Simulation summary

[HSEsol] indium gallium zinc oxide (P2/m), (Al_Zn + V_In) complex, ordered cation sublattice, most stable configuration taken separately for each charge state (remark: not checked against measurements): lowest principal value of the elastic dipole (positive if it expands the crystal) (charge -2, Fermi level at the valence band top) = -7.0 eV, middle principal value of the elastic dipole (positive if it expands the crystal) (charge -2, Fermi level at the valence band top) = -4.2 eV, highest principal value of the elastic dipole (positive if it expands the crystal) (charge -2, Fermi level at the valence band top) = -3.6 eV
[transition-state theory on ωB97M-V//r²SCAN+rVV10] amorphous SiO2 with 4.1 OH per nm², iodoethane adsorbed, 1.45 nm² cell (remark: not checked against measurements; one patch of a glass that a learned potential made; the slab has a lower form): Arrhenius activation energy of molecular desorption (250 °C) = 0.64 eV, log10 of the rate constant of molecular desorption in s⁻¹ (150 °C) = 8.5, log10 of the rate constant of molecular desorption in s⁻¹ (250 °C) = 10.0, log10 of the rate constant of molecular desorption in s⁻¹ (350 °C) = 11.0, log10 of the rate constant of molecular desorption in s⁻¹ (450 °C) = 11.7
[rev-vdW-DF2//r²SCAN+rVV10] otherwise clean silicon(001)-2×1, strained by +1.5% in-plane, reaction SiH2Cl* → SiH2* + Cl* (decomposition of an adsorbed fragment; the group's Cl moves to a surface Si atom that is three or more bonds from its site, and its Si atom bonds to a surface Si atom that is two bonds from its site) at the two atoms of one dimer (Si-SiH2Cl and Si-Cl), cell cross-section 2.44 nm² parallel to the surface (remark: r2SCAN+rVV10 missed its lab check on barriers; a bare dimer is flat rather than buckled in some state; on this stretched face a flat dimer may be lower; the path was followed in a higher electronic state): activation barrier (from the start of the path) = 0.75 eV, reverse barrier = 1.09 eV, overall barrier (largest rise from any state to a later one) = 0.75 eV
[r²SCAN+rVV10] 5-layer stack of BN in Ab Bc Ca Ac Cb stacking, stacking written from the bottom layer up, anion sites capitalized: spacing between the facing atomic planes of layers 1 and 2 (from the bottom) = 3.277 Å, spacing between the facing atomic planes of layers 2 and 3 (from the bottom) = 3.265 Å, spacing between the facing atomic planes of layers 3 and 4 (from the bottom) = 3.273 Å, spacing between the facing atomic planes of layers 4 and 5 (from the bottom) = 3.275 Å
[HISS] m-hafnium dioxide, Au_i, total spin moment of 1 μB in the +2 charge state and 0 μB in the +1 charge state (remark: one charge is never the lowest (negative U); one vibration describes it poorly; the host also self-traps holes; such values missed their lab check): emission width at 0 K (hole capture at charge +1) = 0.38 eV
[ωB97M-V//ωB97X-D3(BJ)] TiCl4(CO)⁺ → CO⁺ + TiCl4 (gas phase) (remark: not checked against measurements): dissociation energy at 0 K = 3.73 eV
[RPBE//rev-vdW-DF2] the reaction CH3NC* + O* → CH2NC* + OH* on Mo(111) (remark: not checked against measurements): reaction energy (each species adsorbed separately) = 0.46 eV
[rev-vdW-DF2] RuCp2 adsorbed on Ru(0001) precovered with 1.3 (Cp) per nm², 1.59 nm² of surface per periodic cell: net Bader charge on the adsorbate = -0.05 e, work function change on adsorption = -0.23 eV, highest harmonic wavenumber of the adsorbate = 3146 cm-1
[r²SCAN+rVV10] acetylacetone (enol) adsorbed on amorphous Si3N4 with 4.3 NH2 and 4.3 NH per nm², coverage 0.86 per nm², intact (remark: one small patch, and a learned potential made the glass; the surface is metastable, as it has a lower form): net Bader charge on the adsorbate = -0.03 e, vacuum level shift on adsorption = -0.23 eV
[ωB97X-D3(BJ)] gas-phase proton-transfer reaction MoF6 + HI → MoF5I + HF: Mo-F distance (reacting bond in the first reactant) = 1.82 Å, Mo-F Mayer bond order (reacting bond in the first reactant) = 0.97, Hirshfeld charge on the Mo in the first reactant = 1.15 e, H-I distance (reacting bond in the second reactant) = 1.61 Å, H-I Mayer bond order (reacting bond in the second reactant) = 0.99
[PBEsol] rutile TiO2/ZrO2 (001) superlattice, 3 and 1 cation planes in turn, stress-free, space group Imma, the ideal rutile cell's axes a ≤ b, single domain at 0 K and fixed strain (remark: the same calculation in r2SCAN+rVV10 missed its lab check; undoped rutile TiO2 comes out much too soft): permittivity between fields of ±1 MV/cm (normal to the layers) = 212, polarization induced by 1 MV/cm (normal to the layers) = 18.67 μC/cm², energy density stored at 1 MV/cm (normal to the layers) = 7.88 J/cm³
[transition-state theory on HSE06-D3(BJ)//r²SCAN+rVV10 with a ωB97M-V cluster correction] 4H-SiC(0001), with one H on each top Si atom, etch step (*C)3SiH + H2O(g) + H2O(g) → (*C)3Si(OH) + H2(g) + H2O(g) (H2O replacing H, with a second H2O as the proton's relay), 0.98 nm² cell (remark: r2SCAN+rVV10 missed its lab check on barriers; on the hexagonally stacked one of this polytype's two terraces): log10 of the rate constant of crossing the barrier in s⁻¹ (from the adsorbed state, 25 °C) = -14.4, log10 of the rate constant of crossing the barrier in s⁻¹ (from the adsorbed state, 250 °C) = -4.7, log10 of the rate constant of crossing the barrier in s⁻¹ (from the adsorbed state, 600 °C) = 0.3
[r2SCAN] amorphous In-Ga-Zn oxide (In:Ga:Zn = 1:1:2), O atom (bonded to 4 In; 2.95 Å from the defect) at an O vacancy holding one H (charge -1; as H on metal; the missing O was bonded to 2 In and 2 Zn; nearest metals In at 1.7 Å, Zn at 1.9 Å, Zn at 2.0 Å, Zn at 2.6 Å and Zn at 3.3 Å) (remark: such values missed their lab check; a learned potential made the glass; it may ionize in a larger cell; metals trap two of the electrons, and in HSE06 such forms are almost never as stable as charge +1; includes a lasting rearrangement of the glass; the sign means little, as η is near 1): quadrupole coupling C_Q of ¹⁷O = -1.58 MHz, field-gradient asymmetry η = 0.93
[B3LYP-D4/C-PCM] first intermediate in the aqueous cleavage of the Si-N bond of Si(NHSiH3)2(OH)-NHSiH3 (a cluster model of silicon nitride) by HF with H3O⁺, 3 further explicit waters, etchant at 1 mol/L, its parts already together, associative path; at this point: adduct: Si-N distance (bond to the leaving group) = 1.997 Å, Si-F distance (new bond) = 1.747 Å, angle between the new bond and the bond to the leaving group = 175 degrees
[HSE06 on r²SCAN geometries] amorphous multicomponent oxide with In, Ga and Zn cations in a mole ratio of 3:1:2, O atom (bonded to 3 In and 1 Zn at 1.95 to 2.23 Å), defect-free quenched configuration #5 (remark: such values missed their lab check; a learned potential made the glass): quadrupole coupling C_Q of ¹⁷O = -0.75 MHz
[r2SCAN] copper (Fm-3m), freestanding 2.28-nm-thick (110)-oriented thin film, 18 monolayers (remark: not checked against measurements): excess energy over the bulk crystal (0 K) = 0.112 eV/atom, excess energy per nominal surface area (0 K) = 1.79 J/m²
[LDA] 8 ML MoSe2 in the AbA BcB CaC AbA BcB CaC AbA BcB stacking arrangement, stacking written from the bottom layer up, anion sites capitalized (remark: not checked against measurements): mean electrostatic potential at layer 8's atoms minus layer 7's (from the bottom) = -81.3 mV
[ωB97M-V/SMD//B3LYP-D4] solution-phase oxidation by HO2⁻ of the Si–Si linkage in Si(SiH3)(OH)2–SiH3 (a cluster mimicking silicon, with water as solvent), reactants plus 3 explicit H2O, etchant conc. 1 M, multistep oxidative route (remark: this method missed its lab check; the change with temperature is unreliable): Gibbs energy barrier at 80 °C (largest rise from the reactants or any minimum reached first) = 27.9 kJ/mol, log10 of the Eyring rate per bond in s⁻¹ (80 °C, 1 mol/L of etchant) = 8.7
[HSE06 on r²SCAN+rVV10 geometries] Pca2₁ Hf0.5Zr0.5O2 with 6.25% Sc on cation sites, compensated by vacancies on 1.56% of O sites, epitaxially strained to the (111) plane of the polar phase at -1% biaxial strain, in its own lowest-energy orientation, single Hf15Zr15Sc2O63 SQS (remark: not checked against measurements): highest filled level relative to the polar Pca21 film's (aligned at the anions) = 0.00 eV, lowest empty level relative to the polar Pca21 film's (aligned at the anions) = 0.01 eV